Calculated properties

Au2AgGa (P4/mmm), in the Pd2AgGa lattice by HSE06 => density of states within about 0.2 eV of the Fermi level 0.222 states/eV per atom, mean Fermi velocity 12.86 10⁵ m/s
Sr2LiSi (Amm2) by PBEsol => density of states within about 0.2 eV of the Fermi level 0.754 states/eV per atom, mean Fermi velocity 2.560 10⁵ m/s, shear modulus (Hill average) 13.77 GPa, Young's modulus (Hill average) 35.11 GPa, Drude plasma energy (mean over directions) 2.397 eV, resistivity times mean free path, ρλ (mean over directions) 25.36 10⁻¹⁶ Ω m²